Computed values

Within r²SCAN+D4, alpha-ZrNI is found to have a barrier height for layer gliding of 3.04 meV/Å^2.
Within r²SCAN+rVV10, YHI in R-3m is found to have a barrier height for layer gliding of 1.02 meV/Å^2 and an energy barrier for interlayer sliding at the more resistant gap if two exist of 1.02 meV/Å^2.
Within r²SCAN+rVV10, PbTe2F10 in P-4m2 is found to have a barrier height for layer gliding of 23.17 meV/Å^2 and an energy barrier for interlayer sliding at the more resistant gap if two exist of 23.17 meV/Å^2.
Within r²SCAN+rVV10, ZrNBr in Pmmn is found to have a barrier height for layer gliding of 4.23 meV/Å^2 and an energy barrier for interlayer sliding at the more resistant gap if two exist of 4.23 meV/Å^2.
Within r²SCAN+rVV10, trigonal Hf1 Ni2 Te2 in No. 164 is found to have a barrier height for layer gliding of 2.10 meV/Å^2 and an energy barrier for interlayer sliding at the more resistant gap if two exist of 2.10 meV/Å^2.
monoclinic Hf1 S3 in No. 11 was studied in r²SCAN+D4, where its barrier height for layer gliding equals 2.77 meV/Å^2 and its energy barrier for interlayer sliding at the more resistant gap if two exist equals 2.77 meV/Å^2.
Within r²SCAN+rVV10, rhombohedral C1 Cl2 Nb2 in No. 166 is found to have a barrier height for layer gliding of 1.25 meV/Å^2 and an energy barrier for interlayer sliding at the more resistant gap if two exist of 1.25 meV/Å^2.
PdO2 in P-3m1 was studied in r²SCAN+rVV10, where its barrier height for layer gliding equals 3.52 meV/Å^2 and its energy barrier for interlayer sliding at the more resistant gap if two exist equals 3.52 meV/Å^2.
Within r²SCAN+rVV10, orthorhombic Cu1 I1 in No. 63 is found to have a barrier height for layer gliding of 5.40 meV/Å^2 and an energy barrier for interlayer sliding at the more resistant gap if two exist of 5.40 meV/Å^2.
Within rev-vdW-DF2, orthorhombic As1 Br1 Ga2 Se1 in No. 31 is found to have a barrier height for layer gliding of 1.68 meV/Å^2 and an energy barrier for interlayer sliding at the more resistant gap if two exist of 1.68 meV/Å^2.
Within r2SCAN, orthorhombic F6 Mn1 Sn2 in No. 37 is found to have a barrier height for layer gliding of 4.03 meV/Å^2 and an energy barrier for interlayer sliding at the more resistant gap if two exist of 4.03 meV/Å^2.